At the r²SCAN level, tetragonal Ce4US10 (space group No. 87) shows a magnetic moment per atom of 0.1 Bohr magnetons per atom.
At the r²SCAN level, tetragonal VCr2Ni9 (space group No. 123) shows a magnetic moment per atom of 0.5 Bohr magnetons per atom.
According to r²SCAN+rVV10, orthorhombic CsFePuSe3 (space group No. 63) has a magnetic moment per atom of 0.0 Bohr magnetons per atom.
At the r²SCAN+U level, cubic K2NaMoF6 (space group No. 225) shows a magnetic moment per atom of 0.3 Bohr magnetons per atom.
At the r²SCAN+U level, monoclinic Li4Mn3Sn(PO4)4 (space group No. 6) shows a magnetic moment per atom of 0.2 Bohr magnetons per atom.
According to r²SCAN+U, YFeSbO6 (space group P312) has a magnetic moment per atom of 0.4 Bohr magnetons per atom.
According to r²SCAN, cubic YbIr (space group No. 221) has a magnetic moment per atom of 0.3 Bohr magnetons per atom.
At the r²SCAN level, cubic Ba4MnPa3O12 (space group No. 229) shows a magnetic moment per atom of 0.3 Bohr magnetons per atom.
At the r²SCAN+U level, monoclinic K3NpCl6 (space group No. 14) shows a magnetic moment per atom of 0.4 Bohr magnetons per atom.
According to r²SCAN, tetragonal Ta5MnRu4 (space group No. 123) has a magnetic moment per atom of 0.0 Bohr magnetons per atom.
According to r²SCAN, MnNi3 (space group I4/mmm) has a magnetic moment per atom of 1.4 Bohr magnetons per atom. As measured, MnNi3 (Cu3Au type, Pm-3m) has a saturation moment per atom of 1.1 μB (0 K, ordered state).
At the r²SCAN level, Rb3(SeO4)2 (space group C2) shows a magnetic moment per atom of 0.1 Bohr magnetons per atom.